[RPBE] B migration along the coincidence-lattice interface of Cu(111) with Si-terminated 3C-SiC(111), 13:9 coincidence cell, rotation angle 13.9°, SiC strained by -1.4% and -1.4% (remark: the same calculation in r2SCAN missed its lab check; an idealized interface): activation energy for migration of interstitial B along [-101] = 1.19 eV, activation energy for migration of interstitial B along [1-21] = 1.19 eV